Computed values

HSE06-D3(BJ)//r²SCAN+rVV10 predicts that the etch step (*O)2(*S)SiF + HF(g) → (*O)2SiF2 + *SH (HF breaking the Si-S back bond; S in place of one of the site's O neighbours) on α-cristobalite SiO2(101) surface with 4.9 single silanols/nm² (1.63 nm² cell) has a computed gap of the thin slab with its surface states (before the step) of 6.44 eV, a highest occupied level of the slab (before the step, relative to vacuum) of -7.87 eV, a lowest unoccupied level of the slab (before the step, relative to vacuum) of -1.43 eV, a computed gap of the thin slab with its surface states (at the transition state) of 7.39 eV and a computed gap of the thin slab with its surface states (with the products adsorbed) of 6.13 eV. rev-vdW-DF2 gives the surface reaction CH2CH* + O* ⟶ CH2C* + OH* on the Ir(111) slab (remark: this method missed its lab check) an activation barrier from the separately adsorbed reactants of 1.24 eV. r²SCAN predicts that the O atom (of those within 4 Å) whose 1s level changes most at interstitial H (charge -1) in amorphous gallium zinc oxide with an atomic Ga:Zn ratio of 5:1 (remark: such values missed their lab check; a learned potential made the glass; some sites include a lasting rearrangement of the glass; most sites probably have a lower form) has a size of the quadrupole coupling C_Q of ¹⁷O (mean over 8 sites) of 5.06 MHz, a size of the quadrupole coupling C_Q of ¹⁷O (lowest of 8 sites) of 2.90 MHz, a size of the quadrupole coupling C_Q of ¹⁷O (highest of 8 sites) of 5.93 MHz, a scatter (1σ) of the size of the quadrupole coupling C_Q of ¹⁷O (over 8 sites) of 0.97 MHz, a size of the quadrupole coupling C_Q of ¹⁷O (mean over the 3 sites where it's bonded to 2 Ga and 1 Zn) of 4.54 MHz and a size of the quadrupole coupling C_Q of ¹⁷O (mean over the 5 sites where it's bonded to 3 Ga) of 5.37 MHz. RPBE on PBEsol geometries gives V on Cu's site at the 1/2⟨110⟩ 60° dislocation in Cu in Fm-3m (Burgers vector 1/2⟨110⟩, line along ⟨110⟩, glide plane (111), one defect per 7.6 Å of line) (remark: the same calculation in r2SCAN missed its lab check) a binding energy to the dislocation (positive if they attract) of 0.11 eV. optB86b-vdW on r²SCAN geometries gives a palladium dopant on an aluminum site (Pd_Al) in tetragonal TiAl3 intermetallic in I4/mmm (the lowest of the inequivalent sites, rich limits set by the pure elements or spontaneous vacancies, ignoring other compounds) (remark: not checked against measurements) a solution energy (Ti-rich, Pd from bulk Pd) of -0.73 eV and a solution energy (Al-rich, Pd from bulk Pd) of -0.19 eV. HSE06 on r²SCAN geometries gives an In atom (neighbours O at 2.15, 2.15, 2.20 and 2.48 Å; nearest metal Zn at 2.93 Å; 3.68 Å from the defect) with the most spin in its sphere at an O vacancy holding one H (charge 0; as H on metal; the missing O was bonded to 3 In and 1 Zn; nearest metals Zn at 1.6 Å, In at 2.1 Å, In at 2.2 Å, In at 3.6 Å and In at 3.6 Å) in amorphous In-Ga-Zn oxide (In:Ga:Zn = 4:1:1) (remark: a learned potential made the glass; this form is never the stable one in HSE06) a net s spin on the atom (in its PAW sphere) of 0.171 electrons, a net p spin on the atom (in its PAW sphere) of 0.089 electrons and a net d spin on the atom (in its PAW sphere) of 0.004 electrons. RPBE//r²SCAN+rVV10 gives the reaction BH3(g) → BH2* + H* (dissociative adsorption) at the two atoms of one dimer (bare Si and bare Si) on clean silicon (001) 2×1 surface under an equibiaxial in-plane strain of +1.5% (2.44 nm² cell) (remark: not checked against measurements) an adsorption energy before reaction (negative if bound) of -1.69 eV and a reaction energy (from the separated reactants to the product) of -1.65 eV. ωB97M-V//ωB97X-D3(BJ) predicts that gas-phase negative ion formation via e⁻ + MnOF2 → MnF2 + O⁻ (remark: not checked against measurements; the double hybrid and the other functionals disagree) has a thermochemical threshold energy at 0 K of 0.98 eV.